When rhombohedral Ca3Ni7B2 in R-3m (r2SCAN-relaxed structure) is calculated with HSE06, the average carrier speed at the Fermi level is 4.89 ×10⁵ m/s. We ran r²SCAN with spin–orbit coupling on hexagonal LuAuGe in P63mc (r2SCAN-relaxed structure) and found that its average carrier speed at the Fermi level is 4.16 ×10⁵ m/s. We ran r²SCAN with spin–orbit coupling on CsCl-type LaMg (r2SCAN-relaxed structure) and found that its average carrier speed at the Fermi level is 4.14 ×10⁵ m/s. When hexagonal LiB (lithium monoboride) in P63/mmc (r2SCAN-relaxed structure) is calculated with LAK (remark: the lattice has imaginary phonons at 295 K in one or more functionals), the average carrier speed at the Fermi level is 8.70 ×10⁵ m/s.